First-principles data

- tantalum hemicarbide (Ta₂C) (P3̄m1), point defect Cr_Ta: optB86b-vdW on r²SCAN geometries μ(Cr) 0 Bohr magnetons
- molybdenum mononitride (MoN) (Pnma), point defect Cr_Mo: RPBE on r²SCAN geometries μ(Cr) 1.48 Bohr magnetons